When Bi10Mo3O24 (C2) is calculated with DFT (r2SCAN), the max. phonon frequency is 907 1/cm, the ⟨ωph⟩ is 298 1/cm, the Debye temperature from the mean phonon frequency is 573 K, the widest gap in the phonon density of states is 115 1/cm, the phonon zero-point energy EZP is 55.5 meV atom⁻¹ and the mass-specific isochoric heat capacity at 298 K is 0.271 J/(g K).
When TiSe3 (#11) is calculated with r²SCAN + SOC (remark: The undoped crystal's own electrons and holes change the coefficient by 10 μV/K or more up to 10¹⁹ per cm³ at 300 K, up to 10²⁰ at 600 K and up to 10²⁰ at 900 K, and the second set's often at heavier doping and lower temperature too. Those values, of which some even have their sign reversed, hang on the gap, and on giving electrons and holes the same relaxation time. r2SCAN usually makes a gap too narrow. HSE06 gives these bands a gap of 0.46 eV), the thermoelectric power of the undoped crystal along its least conducting principal axis at 300 K is -296 μV/K, the thermoelectric power of the undoped crystal along its least conducting principal axis at 600 K is -194 μV/K and the thermoelectric power of the undoped crystal along its least conducting principal axis at 900 K is -145 μV/K.